1. monoclinic aluminum germanide (AlGe) (space group Cm): r²SCAN ratio of absorption cross-section to particle volume for a small sphere suspended in water at wavelengths of 400 to 700 nm 7.2 μm²/μm³, ratio of absorption cross-section to particle volume for a small sphere suspended in water at wavelengths of 700 to 1350 nm 3.2 μm²/μm³